Computed values

Calculations on H at an interstitial site in amorphous In-Al-Zn oxide (In:Al:Zn = 3:1:2 at. ratio) (154-atom sample no. 6, Fermi level at the conduction band minimum, against ½H2) with HISS (remark: a learned potential made the glass; not checked against measurements; includes a lasting rearrangement of the glass) yield a formation energy E_f at the most favorable site for OH with two neighboring trapped electrons at charge -1 of -0.34 eV.